{"formula": "O_C in a stack of (001)-oriented m-HfO2 between (001)-oriented TaC electrodes", "case": "1.1 Å from the outermost electrode layer at interface 1, site with 1 Hf + 5 Ta nearest neighbours, areal density 7.5×10¹³ cm⁻²", "xc": "DFT-PBEsol", "remark": "one site in one model; the defect moves or rebonds away from this site; includes another atom's leaving its site; includes a wider rearrangement of the stack; not checked against measurements", "formation energy at the electrode's Fermi level (against O2 molecules and graphite) [eV]": -3.35}
{"formula": "TiNi2Cu", "sg": "Pmmn", "case": "(110) top surface, current along [001], single crystal, fully diffuse surfaces, setting with a < b", "xc": "r²SCAN + a Boltzmann size-effect model", "remark": "not checked against measurements; its bulk resistivity comes from a calculation that missed its lab check", "square-wire resistivity at 295 K and 5 nm linewidth [μΩ·cm]": 85.5, "square-wire resistivity at 295 K and 10 nm linewidth [μΩ·cm]": 55.9, "square-wire resistivity at 295 K and 20 nm linewidth [μΩ·cm]": 41.2}
{"formula": "amorphous SiO2 surface with OSiMe3 and OH coverages of 2.1 and 2.1 nm⁻², respectively", "case": "etch step (*O)3Si(OH) + HF(g) → (*O)3SiF + H2O(g) (HF replacing OH), scission of the 1.62 Å bond at the Si with starting Si-O bonds of 1.60, 1.61, 1.62 and 1.65 Å, in-plane cell area 1.45 nm²", "xc": "r²SCAN+rVV10", "remark": "one patch of a glass that a learned potential made; one site of one small amorphous model", "outward surface dipole change per cell from before to after the step, with any gas-phase product removed [e Å]": 0.14}
{"formula": "diamond cubic Si", "sg": "Fd-3m", "case": "Pt on Si's site next to interstitial F, charge +1, Cs but nearly C3v symmetry, atom: the defect's F, with 1 Si as neighbours", "xc": "DFT (r2SCAN)", "remark": "further local modes may be missing", "ω_E (stiffest axis, all other atoms clamped) [cm⁻¹]": 636, "single-atom vibrational frequency along the axis of intermediate stiffness with all other atoms frozen [cm⁻¹]": 127, "Einstein-oscillator wavenumber ν̃_E for one atom vibrating along its axis of smallest force constant in an otherwise rigid lattice [cm⁻¹]": 125}
{"formula": "clean (110)-oriented NiAl surface", "case": "surface Al atom (bonded to 6 Ni and 4 Al, and to N of the adsorbate; 0.1 Å above the adsorbate-free surface's top heavy atom) beside intact adsorbed NO, θ = 1.08 nm⁻²", "xc": "RPBE ΔSCF on r²SCAN+rVV10 geometries", "remark": "its lab check passed, but had no case like this", "E_B(Al 2p3/2) − E_B(substrate Al 2p3/2) [eV]": 0.48}
{"formula": "gas-phase dissociative ionization e⁻ + Si(iPr)3 → Si(iPr)2 + iPr⁺ + 2 e⁻", "xc": "B2GP-PLYP-D3(BJ)//ωB97X-D3(BJ)", "remark": "not checked against measurements", "minimum energy thermochemically required for the reaction at 0 K [eV]": 9.72}
{"formula": "carbon adatom on the (211) surface of rhodium", "xc": "r²SCAN+rVV10//rev-vdW-DF2", "remark": "the same calculation in rev-vdW-DF2 missed its lab check; the slab's lower magnetic state isn't used", "ΔE_form (ref. CH4(g) and H2(g)) [eV]": 0.93}
{"formula": "gaseous CoI⁺", "case": "quartet, cation of: cobalt monoiodide", "xc": "ωB97X-D3(BJ)", "Hirshfeld atomic charge of Co [e]": 0.77, "Hirshfeld atomic charge of I [e]": 0.23, "Co Hirshfeld spin population": 2.49, "I Hirshfeld spin population": 0.51}